r2SCAN on HSE06 geometries gives a Hf(Al) center in wurtzite AlN (charge 0, spin 1/2, about Cs symmetry, nucleus: N with 4 Al at 1.87 to 1.90 Å, 3.55 Å from the atom with the most spin) a quadrupole coupling eQVzz/h of ¹⁴N of 0.13 MHz and a net spin on the atom (in its Voronoi cell) of 0.050 electrons.
optB88-vdW//rev-vdW-DF2 gives the reaction Ru(C6H6)(chd)* → Ru(cyclo[CH2CHCHCHCHCH])(C6H6)* + H* on Ru(10-15) precovered with 5.9 CO per nm² (1.69 nm² cell, chd: 1,3-cyclohexadiene) (remark: the same calculation in rev-vdW-DF2 missed its lab check on clean surfaces' barriers; the clean surface's value is doubtful) an energy of the transition state less that on the clean surface, both relative to the gas of 0.11 eV.
GGA-PBEsol predicts that diffusion of interstitial antimony in quartz-type GeO2 (path: the lowest for long-range travel along one line, charge +3) (remark: a rival form or path lies close; not checked against measurements) has a migration volume (positive if pressure raises the barrier) of 2.6 Å³, a slope of the migration barrier with tensile biaxial strain in the (001) plane of -22 meV/%, a slope of the migration barrier with tensile strain under uniaxial stress along [100] (minimum over orientations) of -19 meV/% and a slope of the migration barrier with tensile strain under uniaxial stress along [100] (maximum over orientations) of 1 meV/%.
PBE0-D3(BJ) on r2SCAN+rVV10 geometries predicts that the reaction Si-Si + CH3OH → Si-OCH3 + H-Si of one molecule with one Si-Si bond in amorphous Si:H at 10 at.% H concentration (cell composition H12Si108) (mean of representative bonds, n = 3) (remark: barely checked against measurements; a learned potential made the glass; some cells of the glass have a lower form; probably about 0.2 eV too low, to judge by coupled cluster on molecules; many such bonds gave no path; at some sites the attacked bond doesn't fully break; at some sites a higher saddle may lie on the way) has a transition-state energy (relative to the free gas and the empty glass) of 2.73 eV.
PBEsol at r2SCAN's lattice gives the (Ge(C)–N(C)) defect complex in C (Fd-3m) (charge 0, Cs symmetry, atom: the defect's N, with 2 C and 1 Ge as neighbours) a single-atom (Einstein) wavenumber (stiffest axis, with all other atoms held) of 1029 cm-1.
GGA-PBEsol predicts that a single Co adatom on Cu(100) with Sb in a quarter of its top layer (remark: the same calculation in r2SCAN+rVV10 missed its lab check on metal adatoms; the adatom is metastable, as it's lower once it enters or rearranges the surface; the added element's arrangement is assumed) has an adsorption energy from the free atom (negative if bound) of -3.326 eV.
PBEsol on r2SCAN geometries predicts that a K(Sc) center in AlSc (Pm-3m) (Δμi ≤ 0 and vacancy E_f ≥ 0 as the only bounds on the rich limits, no limits from other compounds) (remark: not checked against measurements; may not be converged with the cell's size) has a solution energy (Sc-rich, K from bulk K) of 3.01 eV and a solution energy (Al-rich, K from bulk K) of 2.08 eV.
HSE06 ΔSCF on r2SCAN+rVV10 geometries predicts that a surface Hf atom (bonded to 6 O, and to N of the adsorbate; 0.9 Å below the adsorbate-free surface's top heavy atom) beside the adsorbed product of the step SiH2(NEt2)2 → SiH2(NEt2)* + NEt2* on bare, unpassivated (-111) surface of the monoclinic polymorph of HfO2 (surface coverage 0.76 nm⁻²) (remark: its lab check passed, but had no case like this; its calibration, in a metal, may not carry over; the product may have lower forms; less sure for a transition metal in a compound) has a core-level Hf 4f7/2 binding energy (from the vacuum level of the adsorbate-free surface, calibrated to one measured line) of 21.89 eV.
r²SCAN predicts that an In atom (bonded to 6 O; 3.97 Å from the defect) at an O vacancy holding one H (charge +1; as H on metal; the missing O was bonded to 1 In, 2 Ga and 1 Zn; nearest metals Ga at 1.8 Å, Zn at 1.8 Å, In at 2.2 Å, Ga at 2.9 Å and In at 3.7 Å) in amorphous In-Ga-Zn oxide (In:Ga:Zn = 2:1:1) (remark: not checked against measurements; a learned potential made the glass; without the cell's charged background, about 0.2 eV higher per unit of positive charge; with the core hole its sign may differ) has an initial-state In 1s binding-energy shift (relative to its element's mean in the defect-free film) of -0.37 eV and an initial-state In 1s binding-energy shift (relative to the same atom without the defect) of -0.25 eV.
r2SCAN+rVV10 gives the band of the O-H stretch of OH bonded to Ga (one mode per cell) at the reacting site before the step O-Si(SiCl3)Cl2* + H2O → O-Si(SiCl3)Cl(OH)* + HCl (earlier: Si2Cl6 binds at O-H and loses Cl as HCl; SiCl3 = trichlorosilyl) on a-InGaZnO4 (6.9 OH/nm²) (simulation cell of 1.2 nm²) (remark: such values missed their lab check in r2SCAN+rVV10; one small patch, and a learned potential made the glass) a harmonic wavenumber of 3793 cm-1, an anharmonic wavenumber (Morse estimate) of 3607 cm-1 and a harmonic wavenumber with D in place of H of 2762 cm-1.
LC-ωPBE-D3(BJ)/SMD//B3LYP-D4 gives the cleavage of the Ge–O bond by aqueous HF2⁻ in the Ge(OGeH3)2(OH)-OGeH3 cluster model of GeO2 (3 added explicit waters, c(etchant) = 1 mol/L, along the associative path) (remark: this method missed its lab check; no saddle was found, so a constrained structure stands in for it) a Gibbs energy of the third transition state relative to the separated reactants (Ge-O breaks, 25 °C) of 38.7 kJ/mol.
HSE06 on r2SCAN geometries predicts that an O atom (bonded to 3 Ga; 3.50 Å from the defect) at an O vacancy (charge +2; the missing O was bonded to 3 Ga; nearest metals Ga at 1.8 Å, Ga at 2.5 Å, Ga at 2.5 Å, Ga at 2.5 Å and Ga at 3.1 Å) in Ga2O3 (amorphous) (remark: such values missed their lab check; a learned potential made the glass; includes a lasting rearrangement of the glass) has a quadrupole coupling C_Q of ¹⁷O of 4.34 MHz.
HSE gives a Fe(i) center in Al2MgO4 spinel (Fd-3m) (chemical potentials referenced to the elemental phases) (remark: a lower state may be missing; a hybrid suits this metal reservoir poorly; not checked against measurements) a formation energy with Fermi level in mid gap of 3.77 eV, a most stable charge with Fermi level in mid gap of 2 e, a formation energy with Fermi level at valence band top (charge +3) of -5.27 eV, a formation energy with Fermi level at valence band top (charge +2) of -3.41 eV, a formation energy with Fermi level at valence band top (charge +1) of 1.42 eV and a formation energy with Fermi level at valence band top (charge 0) of 8.00 eV.
harmonic transition-state theory on RPBE//rev-vdW-DF2 gives the reaction CH3CH(CH3)OH* → CH3CH(CH3)O* + H* on Rh(111) precovered with 1.9 acac per nm² (1.57 nm² cell, acac: acetylacetonate) (remark: the barrier may be too high, as the path starts above the reactants' lowest state; any barrier to entering the layer is left out; may be too fast, as any rise to the separated fragments isn't counted) a log10 of the reaction probability per collision from the gas (300 °C, if the layer doesn't block it) of -16.2.
transition-state theory with Eckart tunneling on r2SCAN-D4//ωB97X-D3(BJ) predicts that the gas-phase protolysis Pt(CH3)2CpI + HI → Pt(CH3)CpI2 + CH4 (remark: the same calculation in ωB97M-V missed its lab check on rates) has a log10 of the rate constant in cm³ molecule⁻¹ s⁻¹ (100 °C, high-pressure limit) of -26.9, a log10 of the rate constant in cm³ molecule⁻¹ s⁻¹ (200 °C, high-pressure limit) of -24.2, a log10 of the rate constant in cm³ molecule⁻¹ s⁻¹ (300 °C, high-pressure limit) of -22.4 and a log10 of the rate constant in cm³ molecule⁻¹ s⁻¹ (400 °C, high-pressure limit) of -21.1.
r²SCAN gives an Ir(i) center in wurtzite GaN (P63mc) (net charge +3 e) a Bader charge of N (mean over 6 atoms 2.2 Å from the defect's centre) of -1.51 e, a Bader charge of Ga (mean over 3 atoms 2.3 Å from the defect's centre) of 1.58 e, a Bader charge of Ga (mean over 3 atoms 2.8 Å from the defect's centre) of 1.62 e and a Bader charge of Ga (mean over 3 atoms 3.8 Å from the defect's centre) of 1.62 e.